Compound, Space group, Functional, Result
rhombohedral TaV3Te8, R-3m, r2SCAN+rVV10, ⟨q_Bader⟩(Ta) 1.40 e; ⟨q_Bader⟩(V) 1.13 e; ⟨q_Bader⟩(Te) -0.60 e
tetragonal LaY2InN, P4/mmm, DFT-r2SCAN, ⟨q_Bader⟩(La) 1.26 e; ⟨q_Bader⟩(Y) 1.49 e; ⟨q_Bader⟩(In) -2.21 e; ⟨q_Bader⟩(N) -2.03 e